InTe (space group Fm-3m) (+1.2% biaxial strain in the (111) plane) was studied in DFT-PBEsol, where its density of states within about 0.2 eV of the Fermi level equals 0.471 states/eV per atom, its mean Fermi velocity equals 9.876 10⁵ m/s, its energy relative to the unstrained cell equals 1.609 meV/atom and its mean in-plane stress, positive in tension equals 0.724 GPa.
copper gallium germanide (Cu6GaGe) (space group P-6m2) was studied in DFT-PBEsol, where its density of states within about 0.2 eV of the Fermi level equals 0.316 states/eV per atom.
intermetallic Hf3TiPd2 (space group P4mm) was studied in DFT (LDA), where its density of states within about 0.2 eV of the Fermi level equals 0.628 states/eV per atom.
iron silicide (Fe3Si4) (space group I4/mmm) was studied in DFT-r2SCAN, where its density of states within about 0.2 eV of the Fermi level equals 0.232 states/eV per atom, its spin polarisation near the Fermi level equals 84.53 % and its largest spin moment on one atom equals 0.870 μB.
Within DFT-HSE06, titanium cobalt germanide (TiCoGe) (space group P63/mmc) (remark: doubtful: a missing or small moment may come from starting with too little spin, or none) is found to have a density of states within about 0.2 eV of the Fermi level of 0.463 states/eV per atom.
intermetallic Pd2InAl (space group P4/mmm) was studied in DFT-r2SCAN, where its density of states within about 0.2 eV of the Fermi level equals 0.305 states/eV per atom and its mean Fermi velocity equals 9.295 10⁵ m/s.
intermetallic Ni5CuAl4 (space group P4/mmm) was studied in SCAN, where its density of states within about 0.2 eV of the Fermi level equals 0.445 states/eV per atom.
In2Al2As3Bi (space group R3m) was studied in MS1, where its density of states within about 0.2 eV of the Fermi level equals 0.104 states/eV per atom.